* SrPt4Sb4P2 (Cc): r²SCAN SrPt4Sb6–SrPt4P6 mixing energy (C2/c endmembers as reference) 50.31 meV per atom